Calculated properties

cyclo-CH<sub>2</sub>CH<sub>2</sub>CH<sub>2</sub>CH<sub>2</sub>CH<sub>2</sub> adsorbed on Ir(100) by detailed balance with unit sticking on r2SCAN+rVV10//rev-vdW-DF2 (remark: the same calculation in rev-vdW-DF2 missed its lab check on binding energies) => log10(k<sub>des</sub>/s⁻¹) at 200 °C 6.9, log10(k<sub>des</sub>/s⁻¹) at 300 °C 8.5, log10(k<sub>des</sub>/s⁻¹) at 400 °C 9.6
surface-bound CH<sub>3</sub>CHCHC(CH<sub>3</sub>)O on aluminum-terminated NiAl(100) by detailed balance with unit sticking on optB88-vdW//rev-vdW-DF2 (remark: the same calculation in rev-vdW-DF2 missed its lab check on binding energies) => log10(k<sub>des</sub>/s⁻¹) at 200 °C -17.1, log10(k<sub>des</sub>/s⁻¹) at 300 °C -10.8, log10(k<sub>des</sub>/s⁻¹) at 400 °C -6.4